Simulation summary

Formula & Space group & System & observed & Functional & Remark & Result \\
\hline
In4AsP3 & Cm & - & - & r²SCAN & - & V/N 26.4 Å³/atom \\
Al4Ga3InP8 & R3m & - & - & r²SCAN & - & V/N 21.1 Å³/atom \\
RbLuO2 & P63/mmc & - & - & PET-OMAD-S (machine-learned potential) & - & elastic constant C44 57.72 GPa; ν (Hill average) 0.273; aggregate compressional wave velocity V_P 4.727 km/s; polycrystalline transverse sound velocity 2.643 km/s; Θ_D (elastic) 348.2 K \\
Sc3Ru2Au & Cmmm & - & - & GGA-PBEsol & - & B_0 148 GPa \\
RhYBC & P4/nmm & - & - & optB88-vdW & - & near-Fermi-level density of states (DOS, window half-width ≈ 0.2 eV) 0.399 states/eV per atom \\
Cd2Rb3Cl7 & I4/mmm & - & - & HSE & - & a 5.260 Å; unit cell dimension c 26.61 Å; calculated density 3.290 g cm⁻³; mean NN distance 2.805 Å \\
Tl2BiOF5 & I4mm & on the lattice of Cs2BiOF5 & - & PBE0 & - & theoretical energy band gap 4.69 eV \\
Fe (iron) & Fm-3m & 5 GPa & Fe (Im-3m) at ambient pressure: Young's modulus = 206 GPa (293 K); Fe (α bcc, Im-3m) at ambient pressure: shear modulus = 82 GPa & r²SCAN & doubtful & near-Fermi-level density of states (DOS, window half-width ≈ 0.2 eV) 1.558 states/eV per atom; Fermi velocity averaged over the Fermi surface 3.859 10⁵ m/s; G_H 194.0 GPa; Hill Young's modulus E_H 488.5 GPa; elastic constant C11 485.2 GPa; elastic constant C12 264.3 GPa \\
Y5N & C2/m & - & - & HSE & - & V/N 27.0 Å³/atom \\
LiLuCaS3 & C2/m & - & - & r²SCAN & without LO-TO splitting & ω_max(Γ) 422 cm⁻¹ \\
TaCsTeO6 & P312 & - & - & r²SCAN & without LO-TO splitting & ω_max(Γ) 740 cm⁻¹ \\
Sr4PtAu & P-1 & - & - & GAM & - & near-Fermi-level density of states (DOS, window half-width ≈ 0.4 eV) 0.728 states/eV per atom \\
CdCaCs2P2 & P-4m2 & - & - & PET-OMAD-S (machine-learned potential) & - & enthalpy of formation -0.64 eV per atom \\
BiHgBa2Sb & P2_1/m & - & - & r²SCAN & - & mean shortest distance from Bi to any other atom 3.124 Å \\
AuIr2Cr3Zr6 & Cmmm & - & - & r²SCAN & without LO-TO splitting & ω_max(Γ) 225 cm⁻¹ \\
ordered Sn0.2Si0.4Ge0.4 & Cm & - & - & GGA-PBEsol & doubtful: the gap is so narrow that the bands may be inverted & CBM effective mass 0.22 m0 \\